## quartz (SiO2) (P3221, No. 154), arsenic–aluminum complex (As_Si–Al_Si), charge -1, spin 1/2, about C1 symmetry, nucleus: O with 1 Si at 1.61 Å and 1 As at 1.85 Å, 1.85 Å from the atom with the most spin
DFT-HSE06 results
remark: this charge is never the stable one
¹⁷O A-tensor eigenvalue of smallest magnitude: -101 MHz
intermediate-magnitude principal value of the ¹⁷O hyperfine tensor: -101 MHz
principal component of A(¹⁷O) with the largest absolute value: -212 MHz
core-polarisation term of the isotropic ¹⁷O HFCC: 28.9 MHz